DFT-r2SCAN predicts that Cs₂AuCl (Cmcm, orthorhombic) has a V/N of 42 Å³ per atom.